The (101̄1) surface of hexagonal WRh₃ (P6₃/mmc, no. 194) (thickness t = 12.7 Å) was studied in r2SCAN, where its avg. NN distance rNN equals 2.594 Å, its film thickness measured between the outermost atomic centers equals 12.07 Å and its smallest interatomic separation equals 2.446 Å.
Within HSE06, the (010) surface of orthorhombic GaAl₂B₂N₅ (Imm2, no. 44) (thickness t = 7.1 Å) is found to have an avg. NN distance rNN of 1.659 Å, a film thickness measured between the outermost atomic centers of 5.355 Å and a smallest interatomic separation of 1.546 Å.
Within HSE06, the (001) surface of cubic SrReF₆ (Fm3̄m, no. 225) (thickness t = 13.0 Å) is found to have an avg. NN distance rNN of 2.002 Å, a film thickness measured between the outermost atomic centers of 12.60 Å and a smallest interatomic separation of 1.891 Å.
The (100) surface of orthorhombic PbTi₂O₅ (Pmmn, no. 59) (thickness t = 5.6 Å) was studied in HSE06, where its avg. NN distance rNN equals 1.858 Å, its film thickness measured between the outermost atomic centers equals 4.457 Å and its smallest interatomic separation equals 1.660 Å.
The (112̄0) surface of trigonal RbNiInCl₆ (P312, no. 149) (thickness t = 6.3 Å) was studied in HSE06, where its avg. NN distance rNN equals 2.430 Å, its film thickness measured between the outermost atomic centers equals 6.414 Å and its smallest interatomic separation equals 2.209 Å.
Within rev-vdW-DF2, a two-dimensional (2D) nanosheet of trigonal GeI₂ (P3̄m1, no. 164) (1L) is found to have an avg. NN distance rNN of 3.018 Å, a vertical distance between the top and bottom atoms of 3.532 Å and a unit-cell edge length a of 4.238 Å.
The (10-10) surface of Sc4CoPd2Zn (R-3m) (5.3 Å film) was studied in r2SCAN, where its avg. NN distance rNN equals 2.583 Å, its film thickness measured between the outermost atomic centers equals 4.304 Å and its smallest interatomic separation equals 2.365 Å.
The (101) surface of La3W2N6 (I4/mmm) (7.8 Å film) was studied in r2SCAN, where its avg. NN distance rNN equals 2.114 Å, its film thickness measured between the outermost atomic centers equals 7.447 Å and its smallest interatomic separation equals 1.807 Å.
Within r2SCAN, the (100) surface of tetragonal SrMg₂Ir₂ (I4/mmm, no. 139) (thickness t = 13.1 Å) is found to have an avg. NN distance rNN of 2.643 Å, a film thickness measured between the outermost atomic centers of 11.19 Å and a smallest interatomic separation of 2.399 Å.
The (100) surface of monoclinic PbSn₄Se₅ (C2/m, no. 12) (thickness t = 12.2 Å) was studied in r2SCAN (remark: doubtful: the cells may differ in a second way, such as a distortion that only some of them made, so their differences needn't come from the stated change), where its avg. NN distance rNN equals 2.772 Å, its film thickness measured between the outermost atomic centers equals 11.89 Å and its smallest interatomic separation equals 2.729 Å.
Within HSE06, the (010) surface of orthorhombic BiInO₃ (Pna2₁, no. 33) (thickness t = 11.3 Å) is found to have an avg. NN distance rNN of 2.108 Å, a film thickness measured between the outermost atomic centers of 10.19 Å and a smallest interatomic separation of 2.018 Å.
The (100) surface of monoclinic Fe₅Pd₇ (C2/m, no. 12) (thickness t = 19.8 Å) was studied in r2SCAN, where its avg. NN distance rNN equals 2.571 Å, its film thickness measured between the outermost atomic centers equals 18.99 Å and its smallest interatomic separation equals 2.497 Å.
The (112̄0) surface of trigonal MgZn₂N₂ (P3̄m1, no. 164) (thickness t = 9.9 Å) was studied in r2SCAN, where its avg. NN distance rNN equals 1.932 Å, its film thickness measured between the outermost atomic centers equals 9.145 Å and its smallest interatomic separation equals 1.825 Å.
The (110) surface of tetragonal Fe₃Co₃Pt₂Ni₂ (P4mm, no. 99) (thickness t = 5.9 Å) was studied in PBEsol, where its avg. NN distance rNN equals 2.417 Å, its film thickness measured between the outermost atomic centers equals 4.121 Å and its smallest interatomic separation equals 2.331 Å.
Within r2SCAN, the (101̄0) surface of hexagonal CeSn (P6₃/mmc, no. 194) (thickness t = 15.1 Å) is found to have an avg. NN distance rNN of 2.994 Å, a film thickness measured between the outermost atomic centers of 12.34 Å and a smallest interatomic separation of 2.736 Å.
A two-dimensional (2D) nanosheet of hexagonal SbSeCl (P6₃mc, no. 186) (1L) was studied in HSE06+D3, where its avg. NN distance rNN equals 2.791 Å, its vertical distance between the top and bottom atoms equals 3.213 Å and its unit-cell edge length a equals 3.979 Å.
Within r2SCAN, the (101̄1) surface of rhombohedral Pt₂Sn₃ (R3̄c, no. 167) (thickness t = 5.6 Å) is found to have an avg. NN distance rNN of 2.642 Å, a film thickness measured between the outermost atomic centers of 3.056 Å and a smallest interatomic separation of 2.614 Å.
The (010) surface of orthorhombic HfNiGe (Pnma, no. 62) (thickness t = 5.7 Å) was studied in r2SCAN, where its avg. NN distance rNN equals 2.470 Å, its film thickness measured between the outermost atomic centers equals 4.284 Å and its smallest interatomic separation equals 2.306 Å.
Within PBEsol, the (11-20) surface of InGaPSb (P3m1) (8.4 Å film) is found to have an avg. NN distance rNN of 2.488 Å, a film thickness measured between the outermost atomic centers of 7.610 Å and a smallest interatomic separation of 2.344 Å.
A sheet of W2ReS5Se (Cm) (2 layers) was studied in r²SCAN+D3(BJ), where its avg. NN distance rNN equals 2.397 Å, its vertical distance between the top and bottom atoms equals 9.445 Å and its average layer-to-layer distance equals 6.221 Å.
Within r2SCAN, the (100) surface of monoclinic Au₅Ga₂Ge₂ (C2/m, no. 12) (thickness t = 10.7 Å) is found to have an avg. NN distance rNN of 2.551 Å, a film thickness measured between the outermost atomic centers of 8.771 Å and a smallest interatomic separation of 2.510 Å.
A (0001)-oriented slab of Pt₂Au (around 14 Å thick, {111} surface in the parent cubic setting, substitutional Ni on the outermost Pt sites) was studied in PBEsol, where its avg. NN distance rNN equals 2.673 Å, its vertical distance between the top and bottom atoms equals 11.13 Å and its distance from a substituted site to the nearest host atom in the film equals 2.617 Å.
Within r2SCAN, the (112̄0) surface of hexagonal TaSn₂ (P6₂22, no. 180) (thickness t = 6.2 Å) is found to have an avg. NN distance rNN of 2.821 Å, a film thickness measured between the outermost atomic centers of 5.466 Å and a smallest interatomic separation of 2.714 Å.
Within r2SCAN, the (110) surface of tetragonal HfPt₂Au (P4/mmm, no. 123) (thickness t = 9.7 Å) is found to have an avg. NN distance rNN of 2.731 Å, a film thickness measured between the outermost atomic centers of 7.806 Å and a smallest interatomic separation of 2.696 Å.